Calculated properties

RPBE on r2SCAN+rVV10 geometries gives an orthorhombic (Pca2_1) ZrO2(001) ferroelectric capacitor with Zr-terminated ZrN(111) electrodes at zero bias (NaCl-type ZrN strained onto a film of 8 cation planes, sharp-interface monodomain model, polarization relative to the cubic CaF₂-type structure) (remark: the same calculation in r2SCAN+rVV10 missed its lab check; the electrode is strained by up to 6.2%; a band edge is near the Fermi level in r2SCAN+rVV10, so carriers may spill into the film; includes any change in the interface's bonding) an n-type Schottky barrier for P away from the electrode relative to P toward it of 0.31 eV.

PBEsol with a finer k-mesh on r2SCAN+rVV10 geometries gives tetragonal-phase (P4mm) BaTiO3(001) with RuO2-terminated SrRuO3(001) top and bottom contacts shorted together (17 cation planes thick, ending in BaO, cubic perovskite SrRuO3 strained to fit the film, abrupt single-domain model, with Pb in place of all the outermost cations at its top interface, at the top electrode) (remark: the same calculation in r2SCAN+rVV10 missed its lab check; sensitive to spin; a band edge may be pinned at the Fermi level; a band edge is near the Fermi level in r2SCAN+rVV10, so carriers may spill into the film; includes any change in the interface's bonding) an n-type Schottky barrier for P away from the electrode relative to P toward it of 0.53 eV.